{"compound": "3-atom Sn cluster on α-cristobalite SiO2(101) at 4.9 F nm⁻²", "system": "lowest-energy geometry found, no chemical reaction with the support", "method": "DFT-PBEsol", "remark": "the same calculation in r2SCAN+rVV10 missed its lab check; the program warned about an electronic state", "binding energy per atom against free atoms (positive if bound) [eV]": 2.08}
{"compound": "the gas-phase ligand exchange CrO2Cl2 + AlH3 → CrH(O)2Cl + AlH2Cl", "method": "transition-state theory with Eckart tunneling on PBE0-D3(BJ)//ωB97X-D3(BJ)", "remark": "not checked against measurements; overstated, as the saddle lies below the reactants; the pair may be trapped as a complex", "log10 of the rate constant in cm³ molecule⁻¹ s⁻¹ (100 °C, high-pressure limit)": -10.7, "log10 of the rate constant in cm³ molecule⁻¹ s⁻¹ (200 °C, high-pressure limit)": -11.2, "log10 of the rate constant in cm³ molecule⁻¹ s⁻¹ (300 °C, high-pressure limit)": -11.4, "log10 of the rate constant in cm³ molecule⁻¹ s⁻¹ (400 °C, high-pressure limit)": -11.6}
{"compound": "Al-doped 3C-SiC (F-43m) with 3.7% of the Si sites substituted (1.8×10²¹ cm⁻³)", "system": "regularly spaced neutral dopants, constrained to the pristine r2SCAN cell, no SO coupling", "method": "TASK on r²SCAN geometries", "remark": "not checked against measurements", "shift of the valence band edge on doping (aligned at the host's cores) [eV]": 0.129, "spectral weight kept by the valence band edge [%]": 88, "share of the valence band edge on Al [%]": 3.0, "shift of the conduction band edge on doping (aligned at the host's cores) [eV]": 0.087, "spectral weight kept by the conduction band edge [%]": 99, "share of the conduction band edge on Al [%]": 1.6}
{"compound": "thermal ALD of RhAl on Al/Rh-terminated RhAl(110) from Rh(acac)(CO)2, then Al(CH3)3, then H2", "system": "doses: 10 Pa for 2 s then 100 Pa for 10 s then 100 Pa for 10 s, with 5 s purges, acac: acetylacetonate", "method": "a mean-field microkinetic model on r²SCAN+rVV10//rev-vdW-DF2 (worse than guessing on published processes)", "remark": "this model missed its lab check; the model has no sink for the precursor's carbon, so any that stays limits growth; saturation is unsure, as dense layers rebuild the surface; self-limited growth, off the film's composition, with solid Al2O3 favoured", "net Al growth per cycle (400 °C) [atoms/nm²]": 21, "net Rh growth per cycle (400 °C) [atoms/nm²]": 7.4}
{"compound": "H3O⁺-assisted Ge–Si bond oxidation by H2O2 in aqueous solution for the GeH2(SiH3)-SiH3 cluster model of SiGe", "system": "3 extra explicit H2O, preassociated etchant at 1 mol/L, concerted oxidation", "method": "PBE0-D3(BJ)/SMD//B3LYP-D4", "remark": "this method missed its lab check", "Gibbs energy of the reactant complex relative to the separated reactants (25 °C) [kJ/mol]": 21.6, "Gibbs energy of the transition state relative to the separated reactants (Ge-O forms, Si-O forms, Ge-Si breaks, O-O breaks and 2 H transfers, 25 °C) [kJ/mol]": 121.3, "Gibbs energy of the product complex relative to the separated reactants (25 °C) [kJ/mol]": -392.1}
{"compound": "anatase-type TiO2 with a clean exposed (101) plane", "system": "ordered monolayer of the amine C18H39N (R-NH2 → RNH2*, R = octadecyl), packing density 3.45 molecules/nm², 2 per supercell", "method": "optB88-vdW on rev-vdW-DF2 geometries", "remark": "this kind of calculation missed its lab check; such changes were mostly too negative", "change in work function on coating (the step in the vacuum level, with no band bending) [eV]": -2.19}
{"compound": "organosilicate glass (SiCOH) with two methyl groups to three Si (modelled as Si27C18O45H54)", "system": "reaction Si-CH3 + HCl → Si-Cl + CH4 of one molecule with one Si-CH3 bond, at one 1.83 Å bond picked for a low transition state, with the attacked Si bonded to 3 O and 1 C, and the leaving C to 3 H and 1 Si at angles of 111°, 111° and 111° to the bond", "method": "rev-vdW-DF2 on r²SCAN+rVV10 geometries", "remark": "not checked against measurements; the glass is a bond-switching model", "energy of the molecule beside the bond before it reacts (relative to the free gas and the empty glass) [eV]": -0.15}
{"compound": "C15 CaPd2", "space_group": "Fd-3m", "system": "r2SCAN structure", "method": "LAK + Boltzmann transport with a constant relaxation time", "remark": "the same calculation in r2SCAN missed its lab check on Hall coefficients for a constant mean free path", "ordinary weak-field Hall coefficient at 295 K (negative if electron-like) [×10⁻¹⁰ m³/C]": -1.06}
{"compound": "the third transition state in the aqueous cleavage of the Si-N bond of SiH2(NH2)-NHSiH3 (a cluster model of hydrogen-rich nitride or polysilazane) by acid hydrolysis with H3O⁺", "system": "3 further explicit waters, etchant at 1 mol/L, associative path; at this point: H transfer", "method": "ωB97M-V/SMD//B3LYP-D4", "Si-N Wiberg bond order (bond to the leaving group)": 0.66, "intrinsic atomic orbital charge on the central Si [e]": 1.26, "intrinsic atomic orbital charge on the leaving N [e]": -1.07}
{"compound": "a 5-layer stack of MoSe2 in AbA BcB CaC AbA BcB stacking", "system": "sites lettered from the bottom, anions in capitals", "method": "optB86b-vdW", "remark": "not checked against measurements", "spacing between the facing atomic planes of layers 1 and 2 (from the bottom) [Å]": 3.168, "spacing between the facing atomic planes of layers 2 and 3 (from the bottom) [Å]": 3.168, "spacing between the facing atomic planes of layers 3 and 4 (from the bottom) [Å]": 3.168, "spacing between the facing atomic planes of layers 4 and 5 (from the bottom) [Å]": 3.168}
{"compound": "gaseous Mg(OH)", "system": "name: hydroxomagnesium", "method": "binary-encounter-Bethe (BEB) theory on Hartree-Fock orbitals with an ωB97M-V threshold", "remark": "not checked against measurements", "electron-impact ionization rate coefficient (Maxwellian electrons, kT = 2 eV) [m³/s]": 7.6e-16, "electron-impact ionization rate coefficient (Maxwellian electrons, kT = 3 eV) [m³/s]": 3.6e-15, "electron-impact ionization rate coefficient (Maxwellian electrons, kT = 5 eV) [m³/s]": 1.5e-14, "electron-impact ionization rate coefficient (Maxwellian electrons, kT = 10 eV) [m³/s]": 5.1e-14}
{"compound": "hexagonal La2O3", "space_group": "P-3m1", "system": "Cd on La's site", "method": "DFT-HSE06", "distance from the Cd atom to its nearest neighbour, O (charge +1) [Å]": 2.15, "displacement of the Cd atom from the lattice site (charge +1) [Å]": 0.47, "distance from the Cd atom to its nearest neighbour, O (charge -1) [Å]": 2.19, "displacement of the Cd atom from the lattice site (charge -1) [Å]": 0.33, "distance from the Cd atom to its nearest neighbour, O (charge -3) [Å]": 2.65, "displacement of the Cd atom from the lattice site (charge -3) [Å]": 0.34}